Benchmark for 18H-SiC

Lattice constant c: calculated: GGA-PBEsol 45.36 Å | lab: 47.85 Å (19H); 47.75 Å (α, 19-layer)
Lattice constant a: calculated: GGA-PBEsol 3.08 Å | lab: 3.073 Å (α, 19-layer); 3.08 Å (19H); 3.079 Å (19H)